r²SCAN+rVV10 predicts that the reaction O-[C4H12NSi]* + Hf(OiPr)4 → O-Hf(OiPr)3* + [C4H12NSi]OiPr (Hf(OiPr)4 = tetraisopropoxohafnium) at a full inhibitor layer of bis(dimethylamino)dimethylsilane (bound by SiMe2(NMe2)2 + H* → SiC4H12N* + C2H7N; 1.7 per nm²), less one molecule per cell, on amorphous HfO₂ with 6.7 OH/nm² (surface cell area 1.19 nm²) (remark: not checked against measurements; one patch of a glass that a learned potential made) has a TS energy relative to separated reactants of -0.33 eV, an E(adsorbed products) − E(separated reactants) of -1.25 eV and an overall energy change of reaction from isolated reactants to isolated products of -0.21 eV.

optB88-vdW//r²SCAN+rVV10 gives the reaction C2H3O2* + H2 → AcOH + H* at a full inhibitor layer of acetic acid (bound by AcOH → C2H3O2* + ½ H2; 5.6 per nm²) on pristine (100) surface of TiN (surface cell area 1.78 nm²) (remark: r2SCAN+rVV10 missed its lab check on layers' densities and losses; a lower path may exist; the saddle may be that of another motion; the top comes before the co-reactant splits) an activation energy Ea referenced to the adsorbed state of 1.23 eV and a TS energy relative to separated reactants of 1.10 eV.